{"formula": "C22H8NiO6S12", "sg": "P21/c", "case": "at a pressure of 1.5 GPa", "xc": "LDA", "remark": "doubtful: the cell isn't fully relaxed", "hole effective mass (harmonic mean over directions) [m₀]": 1.233}
{"formula": "CrFCl2", "sg": "Immm", "case": "biaxially strained by -1% in the (001) plane", "xc": "SCAN", "hole effective mass (harmonic mean over directions) [m₀]": 1.877, "largest atomic spin magnetic moment [μB]": 2.864}